First-principles data

1. K2NaMoF6 in Fm-3m: r2SCAN+U D_calc 3.36 g cm⁻³; vs experiment: density 3.2 g/cm³ (elpasolite, powder)